First-principles data

Compound & System & Functional & Remark & Result \\
\hline
gas-phase formation of HfH4 and SiH3F from HfH3F and SiH4 via ligand exchange & - & transition-state theory with Eckart tunneling on r2SCAN-D4//ωB97X-D3(BJ) & not checked against measurements & log10 of the high-pressure-limit rate constant (cm³ molecule⁻¹ s⁻¹) at 100 °C -28.7; log10 of the high-pressure-limit rate constant (cm³ molecule⁻¹ s⁻¹) at 200 °C -24.6; log10 of the high-pressure-limit rate constant (cm³ molecule⁻¹ s⁻¹) at 300 °C -22.1; log10 of the high-pressure-limit rate constant (cm³ molecule⁻¹ s⁻¹) at 400 °C -20.4 \\
layered hexagonal phase of Zn0.67Mg0.33O with a calcium cation fraction of 16.7%, constrained to stay flat & cell and ions relaxed to zero stress, single Zn24Mg16Ca8O48 SQS cell & r2SCAN+rVV10 & - & V per cation 23.70 Å³; c/a 1.247 \\
amorphous GeSe2 with one added Ag atom & charge state -1, EF at midgap, averaged over the lowest-energy site of each cell & PBEsol on r2SCAN geometries & not checked against measurements; a learned potential made the glass; the guest binds to a flaw of the glass in some cells & incorporation energy with respect to bulk Ag -0.01 eV; solution energy referenced to the isolated Ag atom -3.09 eV \\
β-Si3N4(0001) (NH2: 6.0 nm⁻², NH: 6.0 nm⁻²) & etch step (*N)2(*NH)Si(OCH3) + HF(g) + H2O(g) → (*N)2SiF(OCH3)···*NH2 + H2O(g) (HF adding across the Si-N back bond (to *NH), with H2O as the proton's relay), cell area 1.50 nm² & transition-state theory on HSE06-D3(BJ)//r2SCAN+rVV10 with a ωB97M-V cluster correction & r2SCAN+rVV10 missed its lab check on barriers; the products lie above the transition state; this method's largest rise lies between other states & log10 k (k in s⁻¹, reaction from the adsorbed state, 25 °C) -10.1; log10 k (k in s⁻¹, reaction from the adsorbed state, 250 °C) -0.4; log10 k (k in s⁻¹, reaction from the adsorbed state, 600 °C) 4.8 \\